Bis(ethylcyclopentadienyl)ruthenium adsorbed on a full inhibitor layer of ethanethiol (bound by EtSH → C2H5S* + ½ H2; 6.3 per nm²) on bare ruthenium(0001) (cell footprint 1.57 nm², gas pressure set to 10 Pa) was studied in transition-state theory on r2SCAN+rVV10 (remark: not checked against measurements; with estimated vibrations), where its lg θ_eq for molecular adsorption at 250 °C, with no reactions considered equals -8.3.
layered hexagonal phase of Al0.83Sc0.17N with a lutetium cation fraction of 12.5%, constrained to stay flat (0 GPa, Al34Sc8Lu6N48 quasirandom supercell, single configuration) was studied in HSE06 on r2SCAN+rVV10 geometries (remark: not checked against measurements), where its VBM relative to wurtzite, aligned at the anions equals 1.34 eV and its CBO with respect to the wurtzite phase (anion-aligned, positive if higher than in wurtzite) equals -0.38 eV.
A surface Si atom (bonded to 3 Co and Si, and to O of the adsorbate; 1.3 Å below the adsorbate-free surface's top heavy atom) beside adsorbed atomic O on bare CoSi2(111), ending in a Si-Co-Si trilayer (coverage 0.91 per nm²) was studied in PBEsol ΔSCF on r2SCAN+rVV10 geometries (remark: its lab check passed, but had no case like this; a bond of the surface opens), where its silicon 2p3/2 electron binding energy below the Fermi level after calibration against a single experimental peak equals 100.06 eV and its Si 2p3/2 core-level shift with respect to the substrate line equals 0.48 eV.
a (001)-oriented polar orthorhombic HfO2 film (space group Pca2_1) between two short-circuited IrAl(110) electrodes (8-cation-layer monodomain film, abrupt interfaces, CsCl-type IrAl electrodes strained to match, cubic fluorite as the polarization reference) was studied in r2SCAN+rVV10 (remark: not checked against measurements; sensitive to the k-mesh), where its E_⊥ in the film (normal to the film plane, negative if opposing P) equals 0.0 MV/cm.